Computed values

Within r2SCAN, MgZn2Ge6As8 [P4332, no. 212] is found to have a density of 4.98 g/cm³, an energy above competing phases of 32 meV/atom and a cohesive energy of 3.17 eV/atom.